compound & space group & system & method & remark & result & measured \\
\hline
tetragonal Ti6ZnSn & #123 & 1/1 superlattice & HSE06 & - & computed bandgap energy 0.0 eV & - \\
tetragonal Hf2Fe2Ir2AlGa & #115 & 1/1 superlattice & HSEsol & - & computed bandgap energy 1.2 eV & - \\
hexagonal WAl5 & #182 & - & BLYP & - & computed bandgap energy 0.0 eV & - \\
orthorhombic WPtRhCo & #28 & 2/2 superlattice & HISS & - & computed bandgap energy 0.0 eV & - \\
orthorhombic MoWBC2 & #44 & 1/1 superlattice & PET-MAD-S 1.6 (machine-learned potential) & - & bulk modulus 318 GPa & - \\
B2 PdAl & #221 & - & r²SCAN & - & volume 14 Å3/atom & - \\
monoclinic Mg3Cd3SeSTe4 & #8 & 1/1 superlattice & HLE16 & - & directionally averaged hole effective mass (harmonic mean) 0.551 mₑ & - \\
tetragonal NdPt2Si2 & #139 & - & mBEEF & - & D(E) averaged from about 0.4 eV below to about 0.4 eV above EF 1.112 states/eV per atom; spin polarization near EF 45.84 %; maximum atom-resolved spin moment 3.065 μB & - \\
SrCaVO3 & P2/m & 1 + 1 superlattice & r2SCAN+D3(BJ) & not the ground state; doubtful: it includes the strain energy of another functional's geometry & formation energy per atom -2.8 eV per atom & - \\
tetragonal CuAgAlFeS4 & #82 & 1/1 superlattice & SevenNet-l3i5 (machine-learned potential) & not the ground state & Voigt–Reuss–Hill shear modulus 18.50 GPa; E_VRH 50.62 GPa; C11 80.80 GPa; C12 58.51 GPa; C13 55.03 GPa; C33 79.16 GPa & - \\
Ti4IrCu & P4/mmm & - & r²SCAN & - & formation energy per atom -0.4 eV per atom & - \\
cubic cerium disulfide (CeS2) & #225 & - & PBEsol & - & formation energy per atom -1.8 eV per atom & CeS2 (phase not stated): formation enthalpy = -618.2 kJ/mol (298 K) \\